Simulation summary

Crystal	Space group	System	Theory	Result
NbTa2C2	R-3m	on the lattice of NbV2C2	r2SCAN+SOC	DOS near E_F (about ±0.2 eV) 0.257 states/eV per atom
Cu3ScMg2	P4/mmm	-	SG4	lowest zone-center optical phonon frequency (negative if imaginary) 100.6 cm⁻¹
BeSe	P-3m1	-	GFN1-xTB (tight binding)	mean atomic volume 19 Å3/atom
Al2AsSb	P-4m2	-2.4% biaxial strain in the (001) plane	GGA-PBEsol	computed lowest direct bandgap 0.623 eV